Simulation summary

rVV10 run on monoclinic C12H8AgN5O3 in C2, P = 3 GPa (remark: doubtful) finished: hole effective mass (harmonic mean over directions) = 3.643 m0
DFT-PBEsol run on monoclinic Y2O3 in C2/m, (010)-plane biaxial strain: +4.5% finished: hole effective mass (harmonic mean over directions) = 1.311 m0, strain energy per atom = 42.38 meV per atom, mean in-plane stress (negative in compression) = 11.11 GPa
rev-vdW-DF2 run on monoclinic SiIBr2 in C2/m finished: hole effective mass (harmonic mean over directions) = 1.908 m0
LAK run on rhombohedral Bi6O8Se in R-3, constrained to the Bi6O8S lattice (remark: doubtful) finished: hole effective mass (harmonic mean over directions) = 1.995 m0
r2SCAN+D3(BJ) run on thiourea (CH4N2S) phase VI in Pnma, P = 6 GPa finished: hole effective mass (harmonic mean over directions) = 1.440 m0
DFT-PBEsol run on tetragonal ordered PbS0.4Se0.2Te0.4 in I4mm finished: hole effective mass (harmonic mean over directions) = 0.229 m0, median optical transition energy = 2.197 eV
DFT-PBEsol run on cubic ordered Sr0.25Ca0.75Po in Pm-3m, +1.5% biaxial (110) strain at constant perpendicular cell length finished: hole effective mass (harmonic mean over directions) = 0.226 m0, median optical transition energy = 4.089 eV, strain energy per atom = 3.636 meV per atom, mean in-plane stress (negative in compression) = 1.161 GPa
DFT (r2SCAN) run on rhombohedral ordered Ba0.5Sr0.5HfO3 in R3m (remark: doubtful) finished: hole effective mass (harmonic mean over directions) = 1.247 m0